With DFT-r2SCAN, we obtain for the 99Ru Mössbauer effect in TiTaMoRu (F-43m, #216) an isomer shift against Ru metal (Ru) of 0.07 mm/s and a quadrupole coupling (Ru) of 0.00 mm/s.

With DFT-r2SCAN, we obtain for BaAu6Al (R-3m, #166) a quadrupole coupling size (Al) of 18.4 MHz and a highest NQR line (Al) of 5.53 MHz.

With r2SCAN+rVV10, we obtain for Na3Pr2TmSe6 (C2/m, #12) a volume of 26.4 Å³ per atom.

With r2SCAN+U+rVV10, we obtain for FeBrCl2 (Imma, #74) an electron density of states mass of 6.6 m_e, an effective density of conduction states at 300 K of 4.2e+20 per cm³, a distance to the next conduction band of its spin of 0.18 eV, a hole mass of 1.2 m_e, a hole density of states mass of 2.8 m_e and an effective density of valence states at 300 K of 1.2e+20 per cm³.